Simulation summary

compound & case & method & remark & shortest interfacial B-Ni bond, adsorbate B to substrate Ni [Å] \\
\hline
BCl$_3$(ads) on clean Ni(111) & coverage 1.20 per nm², intact & vdW-DF2 & at best metastable, as a reacted form is lower in r2SCAN+rVV10 & 2.06 \\